First-principles data

[r2SCAN] CdSb2Sr2 (space group Cmc2_1): mean atomic volume = 34.1 Å³/atom
[PBEsol] Cu2SiTe3 (space group Cm), neutral copper antisite on the silicon site, 30-atom cell: DOS within ~0.4 eV of E_F = 0.330 states/eV per atom
[PBEsol] Bi2F8Fe (space group C2/m), (010) face, 11.0 Å film: net spin moment = 0.36 μ_B/atom
[HSE06] AlCoTi (space group Cmcm) (remark: doubtful: it includes the strain energy of another functional's geometry): formation energy per atom = -0.36 eV atom⁻¹
[r2SCAN] CrMg3N4 (space group Pmn2_1), silicon incorporated on the nitrogen sublattice (site 1 of 3), 6.25% Si: total spin moment m_s of the cell = 1 Bohr magnetons, maximum atom-resolved spin moment = 0.903 Bohr magnetons
[PBEsol] PRhTa (space group Pnma), (010) face, 5.6 Å film: surface energy γ = 2.47 J/m2
[r2SCAN+SOC] HfZr5N3 (space group Cmmm): DOS within ~0.4 eV of E_F = 0.446 states/eV per atom
[rSCAN] K3N (space group P6_3/mcm): DOS within ~0.4 eV of E_F = 0.808 states/eV per atom
[SG4] Pd2Au8Ag (space group C2/m), (001) surface, 12.3 Å film: work function = 4.83 eV
[r2SCAN] VW3 (space group Fm-3m): a = 6.252 angstrom
[WC] IrW, (110)-oriented film, about 8 Å thick ({100} on the underlying cubic axes), with Pt for the outermost Ir: work function = 4.83 eV
[HISS] Cl6CsHgIn (space group P312), (11-20) face, 13.5 Å film: ionisation energy = 8.69 eV
[HISS] HfV3In2C2 (space group P3m1), (11-20) surface, 7.6 Å film: DOS within ~0.2 eV of E_F = 0.322 states/eV per atom
[r2SCAN] InSbO3 (space group R-3): calculated electronic band gap = 3.47 eV
[PBEsol] Ge2Si2TaW (space group P4/mmm), (110) face, 9.3 Å film: DOS within ~0.2 eV of E_F = 0.660 states/eV per atom
[r2SCAN+SOC] L10 AuCu (space group P4/mmm): DOS within ~0.4 eV of E_F = 0.287 states/eV per atom
[PBEsol] Pt8CuAg3 (space group P-4m2): mass per unit volume = 16.34 g/cc, mean nearest-neighbour (NN) spacing = 2.729 angstrom, a = 5.187 angstrom, c-axis length = 7.357 angstrom, mean Ag–neighbor distance (16 nearest neighbors) = 3.081 angstrom, mean Cu–neighbor distance (16 nearest neighbors) = 3.068 angstrom
[r2SCAN] HfPtSe6Sn, antimony incorporated on the tin sublattice in a sheet, 1 in 4: electron affinity = 5.43 eV
[HSE06] C4NiSc3 (space group Immm), (100) face, 3.4 Å film: DOS within ~0.2 eV of E_F = 0.298 states/eV per atom
[MS0] Pt2S4Te2V (space group C2/m), atomically thin sheet, 1 layer (remark: doubtful): net spin moment = 0.14 μ_B/atom
[HSE06] Pt3Rb2S4 (space group Fmmm), bismuth incorporated on the sulfur sublattice, 1 in 16: substitution energy = 2.17 eV
[HSE06] SrPdSi3 (space group I4mm), (100) surface, 4.3 Å film (remark: doubtful: it includes the strain energy of another functional's geometry): surface energy γ = 0.94 J/m2
[N12] LaRu2Sb2 (space group I4/mmm), (101) face, 8.2 Å film (remark: doubtful: it includes the strain energy of another functional's geometry): surface energy γ = 1.38 J/m2
[MACE-MPA-0 (machine-learned potential)] Nb3Ru5B2 (space group P4/mbm), neutral Nb-on-Ru antisite (4-fold site), 40-atom cell, from the pure elements: defect formation enthalpy ΔH_f = 1.08 eV
[PBE0@PBE] anti-CdCl2-type Cs2O (space group R-3m): calculated electronic band gap = 2.97 eV [measured: band gap = 2.0 eV (n-type)]
[r2SCAN] beta-P2Zn (space group P2_1/c), gold incorporated on the phosphorus sublattice (site 4 of 4), 1 in 16: substitution energy = 1.67 eV
[LDA] CdGeO4Zn (space group Cmcm), neutral zinc antisite on the cadmium site, 28-atom cell, from the pure elements (remark: doubtful: it includes the strain energy of another functional's geometry): defect formation enthalpy ΔH_f = -0.11 eV
[r2SCAN+SOC] In2NY6 (space group Fm-3m) (remark: doubtful): DOS within ~0.4 eV of E_F = 0.746 states/eV per atom
[PET-OMat-S (machine-learned potential)] Mo2NiRu3 (space group P3m1) (remark: without LO-TO splitting): top zone-centre optical mode = 244 cm^-1
[LDA] Ba2Y2O5 (space group C2/m), (010) surface, 8.5 Å film: calculated smallest direct gap = 2.801 eV
[SevenNet-l3i5+D3(BJ) (machine-learned potential)] ClCuO2Sr2 (space group R-3m), sulfur incorporated on the oxygen sublattice, 1 in 8: substitution energy = 2.34 eV
[HSE12] TaMoRh3Co3 (space group P-6m2), neutral Co-on-Rh antisite, 24-atom cell (remark: doubtful): total spin moment m_s of the cell = 16.76 Bohr magnetons